Calculated properties

Crystal; Symmetry; System; Method; Remark; γ_surf [J/m^2]
D03 Ta3W; Fm-3m; (110) face, 6.9 Å thick film; DFT-HSE06; doubtful: it includes the strain energy of another functional's geometry; 2.91
As2MgO6; P-31m; (11-20) face, 7.2 Å thick film; DFT-HSE06; -; 1.35
BeS2Se2Zn3; R3m; (11-20) face, 3.8 Å thick film; DFT-PBEsol; -; 0.38
SnTa8; I4/mmm; (110) face, 13.9 Å thick film; DFT-r2SCAN; -; 3.01
BaGaIr2Sn; P4/nmm; (100) face, 4.4 Å thick film; DFT-r2SCAN; -; 0.79
AuSb2Sn; I-42d; (110) face, 4.5 Å thick film; PBEsol+D3(BJ); doubtful: it includes the strain energy of another functional's geometry; 0.71
Pt3Ti2; Cmcm; (001) face, 9.2 Å thick film; DFT-HSE06; doubtful: it includes the strain energy of another functional's geometry; 1.71
YZn2Zr; P4/mmm; (110) face, 9.6 Å thick film; HISS; doubtful: it includes the strain energy of another functional's geometry; 1.40
Cu4NiPd; P4/mmm; (101) face, 10.2 Å thick film; DFT-PBEsol; -; 2.06
Mo2Nb2Zr; Cmcm; (001) face, 7.0 Å thick film; DFT (LDA); doubtful: it includes the strain energy of another functional's geometry; 2.65
AlCoLa; Pbcm; (100) face, 5.6 Å thick film; DFT-PBEsol; -; 0.76
CaMgIn; P4/nmm; (100) surface, 13.4 Å film; rVV10; doubtful: it includes the strain energy of another functional's geometry; 0.80
Cr2VW; Fm-3m; (110) face, 6.2 Å thick film; DFT-r2SCAN; -; 3.49
ClEuF; P4/nmm; (100) face, 8.0 Å thick film; PET-OMat-S (machine-learned potential); -; 0.36
AgHg2AlS4; I-42m; (100) surface, 14.4 Å film; vdW-DF3-opt1; doubtful: it includes the strain energy of another functional's geometry; 0.50
C6Ti5Zr; C2/m; (010) face, 4.6 Å thick film; DFT-HSE06; doubtful: it includes the strain energy of another functional's geometry; 4.16
Al5CuNi2Ti2; P4/mbm; (100) face, 4.3 Å thick film; DFT-HSE06; doubtful: it includes the strain energy of another functional's geometry; 2.04
CoPdTi2; P4/mmm; (110) face, 9.9 Å thick film; r2SCAN+rVV10; doubtful; 2.21
Cd2Hg2SSe3; P3m1; (11-20) surface, 4.3 Å film; DFT-r2SCAN; -; 0.22
Co3Ni2Rh; P3m1; (11-20) face, 6.3 Å thick film; DFT-HSE06; doubtful: it includes the strain energy of another functional's geometry; 1.67
Au2PdSb2Sn2; C2/m; (110) face, 11.9 Å thick film; DFT-PBEsol; -; 0.74
Ba3Ga2Ge2; Immm; (010) face, 7.5 Å thick film; DFT-r2SCAN; -; 0.88
AsCrPd; Pnma; (010) face, 7.5 Å thick film; DFT-PBEsol; -; 1.40
Mg2Cd3SSe4; R3m; (11-20) surface, 4.2 Å film; PET-MAD-S 1.6 (machine-learned potential); -; 0.37